Calculated properties

transition-state theory on RPBE//r2SCAN+rVV10 predicts that the reaction GeH3SiH3(g) + H* → SiH3* + GeH4(g) (exchange with a surface group; the molecule's Si atom gives one of its own H atoms to the leaving group, and takes the surface's) at a surface Si atom on H-Si(110) surface (1.25 nm² supercell) (remark: not checked against measurements) has a lg(r/s⁻¹) per vacant site for reaction from the gas phase at 400 °C and 1 Torr of -12.2, a lg(r/s⁻¹) per vacant site for reaction from the gas phase at 600 °C and 1 Torr of -8.7, a lg(r/s⁻¹) per vacant site for reaction from the gas phase at 800 °C and 1 Torr of -6.5 and a lg(r/s⁻¹) per vacant site for reaction from the gas phase at 1000 °C and 1 Torr of -4.9.
transition-state theory on r2SCAN+rVV10 gives the etch step (*O)2SiF2 + FNO(g) → (*O)SiF3 + *ONO (FNO breaking the Si-O back bond) on a-SiO₂ with F at an areal density of 4.1 × 10¹⁴ cm⁻² (site: Si, initial bonds: F 1.56 Å, F 1.58 Å, O 1.60 Å, O 1.61 Å, bond broken: 1.61 Å, cell area: 1.45 nm²) (remark: this method missed its lab check on barriers; a lower path may exist; one patch of a glass that a learned potential made; one site of one small amorphous model; the surface is metastable, as it has a lower form) a log10 of the rate of passage through the TS in s⁻¹ per free site from the gas-phase reactant at 1 Torr and 25 °C of 0.0, a log10 of the rate of passage through the TS in s⁻¹ per free site from the gas-phase reactant at 1 Torr and 250 °C of 0.4, a log10 of the rate of passage through the TS in s⁻¹ per free site from the gas-phase reactant at 1 Torr and 600 °C of 0.9, a log10 of the rate constant in s⁻¹ for reaction from the adsorbed state at 25 °C of 4.8, a log10 of the rate constant in s⁻¹ for reaction from the adsorbed state at 250 °C of 7.4 and a log10 of the rate constant in s⁻¹ for reaction from the adsorbed state at 600 °C of 8.8.
transition-state theory on RPBE//r2SCAN+rVV10 predicts that the reaction SiCl2(g) + Cl* → SiCl3* (insertion in a surface bond) at a surface Si atom on Cl-passivated Si₀.₅Ge₀.₅(001)-(2×1) strained to the Si lattice constant (−2.0%) (2.36 nm² surface cell) (remark: not checked against measurements; one random arrangement of the alloy) has a log rate (base 10, s⁻¹ per free site) with the gas at 1 Torr as the initial state, at 400 °C of -6.8, a log rate (base 10, s⁻¹ per free site) with the gas at 1 Torr as the initial state, at 600 °C of -4.9, a log rate (base 10, s⁻¹ per free site) with the gas at 1 Torr as the initial state, at 800 °C of -3.7 and a log rate (base 10, s⁻¹ per free site) with the gas at 1 Torr as the initial state, at 1000 °C of -2.8.